Simulation summary

Compound; Symmetry; System; Functional; Remark; Result
SiOCH, modeled as methylated amorphous SiO2 with 2.8 Si-CH3 and 1.4 OH per nm²; -; AsH3 adsorbed, 1.45 nm² surface unit cell, gas-phase pressure of 10 Pa; transition-state theory on r²SCAN+rVV10; "not checked against measurements; one patch of a glass that a learned potential made; the slab may have a lower form"; log10 θ_mol,eq (fractional, non-reactive) at 250 °C -7.5
monoclinic hafnium oxide; No. 14; Ru_Hf center; DFT-r2SCAN; -; "net atomic charge of Ru from Bader analysis, defect charge state +3 2.30 e; net atomic charge of Ru from Bader analysis, defect charge state +2 2.23 e; net atomic charge of Ru from Bader analysis, defect charge state +1 2.15 e; net atomic charge of Ru from Bader analysis, defect charge state 0 1.88 e; net atomic charge of Ru from Bader analysis, defect charge state -1 1.56 e; net atomic charge of Ru from Bader analysis, defect charge state -2 1.17 e"
S–Sc pair (neutral atoms, isolated); -; lowest-energy electronic solution found, classical scattering integral over the repulsive part of the pair potential, Sc impact on S at rest, energy as E_lab; scalar-relativistic r²SCAN; not checked against measurements; "S_n at 240 eV 382 eV Å²; S_n at 721 eV 678 eV Å²; S_n at 2402 eV 1020 eV Å²; S_n at 7207 eV 1340 eV Å²"
bare TiN(100); -; reaction HexSH → SH* + C6H13* (HexSH = hexanethiol), 1.16 nm² cell, gas at 10 Pa; transition-state theory on r²SCAN+rVV10; "this method missed its lab check on sticking probabilities; crowded by its periodic images; the product can fall back, so it assumes a further step that takes 1 s; with estimated vibrations"; "log10 of the net rate per site in s⁻¹ at 150 °C, ignoring competing reactions 1.8; log10 of the net rate per site in s⁻¹ at 250 °C, ignoring competing reactions 1.6; log10 of the net rate per site in s⁻¹ at 350 °C, ignoring competing reactions 0.8; log10 of the net rate per site in s⁻¹ at 450 °C, ignoring competing reactions -1.0"
Mo2C (dimolybdenum carbide); No. 60; Ni diffusing interstitially, cell edges ordered a < c < b; DFT-r2SCAN; -; "Bader charge of Ni in the lowest-energy configuration -0.45 e; Ni magnetic moment in the lowest-energy configuration 0.0 Bohr magnetons; defect relaxation volume in the ground state 11.2 Å3; shortest Ni-C distance in the lowest-energy state 2.05 angstrom; shortest Ni-Mo distance in the lowest-energy state 2.29 angstrom"
SiMe3Cl adsorbed on Si(100)-(2×1), with one H on each dimer atom; -; coverage 0.85 per nm², intact; HSE06-D3//r²SCAN+rVV10; not checked against measurements; E_ads (negative for stable adsorption) -0.41 eV
RuAl (ruthenium aluminide); No. 221; Zn diffusion via vacancies, Ru-site substitutional–vacancy pair, vacancy also on the Ru site; RPBE on r²SCAN geometries; not checked against measurements; E_b(solute–vacancy), with E_b > 0 for attraction 0.24 eV
interstitial H in a stack of monoclinic HfO2(001) between TaN(001) electrodes; -; 1.8 Å from the electrode's outer plane at interface 1, 7.5×10¹³ per cm²; DFT-r2SCAN; one site in one model; "electron transfer to the electrode from the defect (QTAIM/Bader), number of electrons -0.15; shortest interatomic distance from the H atom to a bonded neighbor, Ta 1.91 angstrom; Bader charge of the H atom -0.63 e"
magnesium aluminate spinel; No. 227; Hf_Mg center, μ_i = μ_i(pure element) for every species; rev-vdW-DF2 with HSE06 band edges; not checked against measurements; "defect formation enthalpy with the Fermi energy at midgap 0.28 eV; energetically most favorable charge state, Fermi level halfway between VBM and CBM 2 e"
SiF4* → SiF3* + F* on the Si-terminated TaSi2(10-12) surface; -; -; r²SCAN+rVV10//rev-vdW-DF2; the same calculation in rev-vdW-DF2 missed its lab check; "activation energy from the adsorbed reactant 0.67 eV; TS energy vs. gas-phase reactant 0.40 eV"
B at the (10-12)[1-210] symmetric tilt grain boundary in hcp Ru; -; number of solute atoms per unit GB area = 1.46 nm⁻²; DFT-r2SCAN; this method missed its lab check; segregation energy at the most stable site, relative to the most stable site in bulk Ru (negative = bound) -0.96 eV
AlN(0001), with NH2 on three in four of the top Al atoms and NH3 on the rest; -; reaction N-H* + MoO2(acac)2 → N-MoO(OH)(acac)2* (MoO2(acac)2 = bis(acetylacetonato)dioxomolybdenum), 1.00 nm² cell, gas at 10 Pa; transition-state theory on optB88-vdW//r²SCAN+rVV10; "r2SCAN+rVV10 missed its lab check on sticking probabilities; a higher saddle may lie on the way; crowded by its periodic images; other bonds change too; the polar slab has an unscreened field; the product can fall back, so it assumes a further step that takes 1 s; with estimated vibrations"; "log10 of the net rate per site in s⁻¹ at 150 °C, ignoring competing reactions -8.4; log10 of the net rate per site in s⁻¹ at 250 °C, ignoring competing reactions -10.1; log10 of the net rate per site in s⁻¹ at 350 °C, ignoring competing reactions -11.2; log10 of the net rate per site in s⁻¹ at 450 °C, ignoring competing reactions -12.0"